Within HSE06, LaCoAl (C2/m) is found to have a calculated bandgap energy of 0.0 eV.

AlB3N4 (P-43m) (uniaxial [110] strain of -0.5%) was studied in GFN1-xTB (tight binding), where its strain energy per atom equals 0.268 meV per atom and its uniaxial stress (+ tensile, − compressive) equals -2.388 GPa.

Within AM05, Cs2Bi2O5 (P1) (-2.25% uniaxial strain along [100], other dimensions held) is found to have a calculated Eg^dir of 1.805 eV.

Ag3BiSe4 (C2/m) was studied in HSE06 (remark: doubtful: it includes the strain energy of another functional's geometry), where its formation energy per atom equals -0.1 eV per atom.

LaPdSi (I41md) (+2.25% uniaxial strain along [110]) was studied in r²SCAN, where its min. optical phonon freq. at Γ (imag. as negative) equals 70.81 cm⁻¹.

Within r²SCAN, Cu2CdSnSeSTe2 (Cm) is found to have a lattice parameter a of 8.452 Å, a unit cell dimension b of 8.492 Å, a cell length c of 7.228 Å, a crystallographic density Dx of 5.697 g/cm^3, a ⟨dNN⟩ of 2.454 Å and a β (conventional cell) of 125.5 deg.

Within r²SCAN, ordered InP0.75Sb0.25 (R3m) (remark: without LO-TO splitting) is found to have a maximum zone-center phonon frequency (no LO-TO splitting) of 323 cm⁻¹.

ordered Mg0.5Zn0.5O (R3m) ((0001) in-plane biaxial strain of -0.5%) was studied in PBEsol, where its calculated bandgap energy equals 1.4 eV. As measured, Mg0.5Zn0.5O (alloy) has a band gap of 4.5 eV (film, metastable solid solution).

Within HSE06+D3(BJ), In5GaSe3S3 (P3m1) ((0001) in-plane biaxial strain of +1.5%) is found to have a calculated Eg^dir of 1.065 eV, a strain energy per atom of 3.612 meV per atom and an average in-plane stress (tensile positive) of 1.455 GPa.

Within HSE03, HfPdCuIn (F-43m) ((110) in-plane biaxial strain of +1.5%) (remark: without LO-TO splitting) is found to have a maximum zone-center phonon frequency (no LO-TO splitting) of 160 cm⁻¹.

Rb2ZnGeSe4 (I-42m) (-3% (100) biaxial strain, out-of-plane dimension fixed) was studied in r2SCAN+rVV10, where its strain energy per atom equals 13.06 meV per atom and its average in-plane stress (tensile positive) equals -2.713 GPa.

Within LDA (VWN), CaCu3B (P-6m2) is found to have a DOS near EF (about ±0.2 eV) of 0.436 states/eV per atom.

Within AM05, RbBeSb (P-6m2) is found to have a K0 of 31 GPa.

ZrGa2Ge (P4/mmm) was studied in PBEsol, where its K0 equals 105 GPa.

Within r²SCAN, RhAl3 (P6_3/mmc) is found to have a lattice parameter a of 4.255 Å, a cell length c of 7.743 Å, a crystallographic density Dx of 5.028 g/cm^3, a ⟨dNN⟩ of 2.502 Å and a shortest Rh–X distance (X any atom) of 2.457 Å.

NiAuSn (I4/mmm) was studied in LDA, where its volume equals 17 Å3/atom.

Within r²SCAN, ordered Zn0.5Cd0.25Hg0.25S0.75Se0.25 (Amm2) is found to have a volume of 23 Å3/atom.

Cs2SrF4 (I4/mmm) (at p = 4 GPa) was studied in HSE06, where its calculated bandgap energy equals 8.0 eV.

Heusler HfPd2Al (Fm-3m) was studied in PBEsol, where its lattice parameter a equals 6.348 Å, its crystallographic density Dx equals 10.86 g/cm^3, its ⟨dNN⟩ equals 2.749 Å and its shortest Pd–X distance (X any atom) equals 2.749 Å. In experiments on it, a = 6.376 Å (L2_1 Heusler, polycrystal, powder XRD).

Ca2MgO3 (P-3m1) was studied in N12, where its K0 equals 128 GPa.

Within r²SCAN, HfScCu (P4/nmm) is found to have a 300 K lattice-scattering resistivity in the basal plane of 54.46 uOhm cm, a ρc (phonon-limited, 300 K) of 92.60 uOhm cm, a total EPC strength λ of 0.737 and an electron mean free path at 300 K of 2.151 nm.

Within PBEsol on HSE06 bands + spin-orbit coupling, tantalum(III) nitride (I4_1md) ((001) in-plane biaxial strain of +1.6%) is found to have an electron mobility (directional average, 300 K) of 424.3 cm² V⁻¹ s⁻¹, a directionally averaged electron mobility in the plane of the applied strain at T = 300 K of 437.7 cm² V⁻¹ s⁻¹, an out-of-plane electron mobility at 300 K under in-plane strain of 397.5 cm² V⁻¹ s⁻¹, a μp at 300 K (isotropic average) of 3746 cm² V⁻¹ s⁻¹, an average hole drift mobility in the plane of strain at 300 K of 4546 cm² V⁻¹ s⁻¹ and a μp normal to the strained plane at 300 K of 2146 cm² V⁻¹ s⁻¹.

WRh4 (I4/mmm) was studied in r²SCAN, where its formation energy per atom equals -0.1 eV per atom.

Within PBEsol, ordered Al0.6Ga0.4Sb0.4As0.6 (Cm) is found to have an average electron effective mass of 0.25 m₀.

Within PBEsol, Cs4AuIBrCl (P2/m) is found to have a Voigt–Reuss–Hill shear modulus of 5.27 GPa, a VRH Young's modulus of 13.73 GPa, a maximum phonon frequency at Γ (simulation cell) of 104.2 cm⁻¹, an enthalpy of mixing ΔH_mix from the P2/m end members Cs4AuBr2Cl and Cs4AuI2Cl of 0.625 meV per atom, a Poisson's ratio from the Hill-averaged bulk and shear moduli of 0.302 and a polycrystalline longitudinal sound velocity of 2.080 km/s.

Within r2SCAN+rVV10, Hf3Co4Zn (R-3m) is found to have a volume of 14 Å3/atom.

TaVTi4Ga2 (I4/mmm) ((001) in-plane biaxial strain of -1%) was studied in PBEsol, where its total magnetic moment per atom equals 0.2 μB per atom.

PdZn2 (P-3m1) was studied in HSE06, where its volume equals 15 Å3/atom.

ScTaAl4 (F-43m) was studied in HSE06, where its K0 equals 126 GPa.

Within PBEsol, Rb3AuSeS (R3c) is found to have a formation energy per atom of -0.9 eV per atom.

Within HSE06, Ti2ZnN (P6_3/mmc) is found to have a volume of 13 Å3/atom.

Within HSE06, InGaAlN3 (Cm) is found to have a calculated bandgap energy of 2.4 eV.